| Crystal | Symmetry | System | Theory | Surface energy per unit area [J m-2] |
|---|---|---|---|---|
| (10-10) BaCrS3 surface | P6_3/mmc | film thickness 11.4 Å | SevenNet-l3i5 (machine-learned potential) | 0.20 |